Computed values

YTaF8 (P-1) by HSE06+D3 => magnetic moment 0.0 μB per atom
copper cobalt iron oxide (Cu₃CoFe₈O₁₆) (#53) by r²SCAN => magnetic moment 0.1 μB per atom
B4C (Cm) by r²SCAN => magnetic moment 0.0 μB per atom
zirconium ruthenium oxide (Zr₂RuO₆) (#31) by r²SCAN => magnetic moment 0.0 μB per atom
rhodium vanadium sulfide (RhVS₃) (#14) by r2SCAN+rVV10 => magnetic moment 0.0 μB per atom
MgMoCo (Pm) by r²SCAN (remark: the magnetic order is undecided) => magnetic moment 0.6 μB per atom
thallium iron oxide (TlFeO₃) (#194) by r2SCAN+rVV10 => magnetic moment 0.0 μB per atom
platinum gallium boride (Pt₂GaB₂) (#65) by r²SCAN => magnetic moment 0.0 μB per atom